First-principles data

compound & symmetry & theory & lattice parameter a [angstrom] & c [angstrom] & ρ [g/cc] & mean distance to the closest neighbouring atom [angstrom] & average distance from Si to its 3 nearest neighbors [angstrom] \\
\hline
Hf$_3$Cu$_4$Si$_2$ & No. 189 & r2SCAN & 6.256 & 3.960 & 10.47 & 2.476 & 2.403 \\